| formula | system | theory | remark | result |
|---|---|---|---|---|
| gas-phase reaction BH2(OiPr) → BH(OiPr) + H | - | a collision-limit estimate on ωB97M(2)//PBE0-D3(BJ) | not checked against measurements | log₁₀ of the upper-bound high-pressure-limit rate coefficient in s⁻¹ at 200 °C -31.2; log₁₀ of the upper-bound high-pressure-limit rate coefficient in s⁻¹ at 300 °C -22.8; log₁₀ of the upper-bound high-pressure-limit rate coefficient in s⁻¹ at 400 °C -16.9 |
| lanthanum interstitial in amorphous SiO₂ | charge state +1, averaged over cells | DD-PBE0 on r2SCAN geometries | the same calculation in r2SCAN missed its lab check; a learned potential made the glass; a lower path may be missing; an electronic state is unsure; a saddle is unconfirmed | energy barrier to migrate 10 Å from the most stable site 3.05 eV |
| NH₂/NH-terminated amorphous Si₃N₄ (4.3 NH₂/nm², 4.3 NH/nm²) | reaction [C2H3O2]* + RuCpEt(CO)2 → [C2H3O2]Ru(C5H5)Et(CO)* + CO (RuCpEt(CO)2 = dicarbonyl(cyclopentadienyl)(ethyl)ruthenium) at a full inhibitor layer of acetic acid (bound by AcOH + NH2* → C2H3O2* + NH3; 4.3 per nm²), 1.16 nm² supercell | HSE06-D3(BJ)//r2SCAN+rVV10 | not checked against measurements; its edge-sharing tetrahedra may be unusually reactive; one patch of a glass that a learned potential made; the slab has a lower form | reaction energy before product desorption, relative to the separated reactants 1.02 eV |
| amorphous InGaZnO₄ | O atom (bonded to 2 In and 2 Zn; 4.00 Å from the defect) at interstitial H (charge +1; as a hydroxyl; nearest metals Ga at 2.5 Å, Zn at 2.5 Å, Zn at 2.5 Å, Zn at 2.6 Å and Ga at 3.0 Å) | r²SCAN | not checked against measurements; a learned potential made the glass; without the cell's charged background, about 0.2 eV higher per unit of positive charge; with the core hole its sign may differ | ΔE_B(O 1s, initial state) with respect to the pristine-film O average 0.34 eV; O 1s BE shift (initial state only, same atom, defective minus pristine) 0.19 eV |